Computed values

Ti6RhCu intermetallic [I4/mmm]; PET-MAD-S 1.6 (machine-learned potential); formation energy from the elements: -0.27 eV/atom